Computed values

HSE predicts that the (11-20) surface of YTlSSe (space group P63mc) (8.0 Å film) has an ionization potential of 4.96 eV.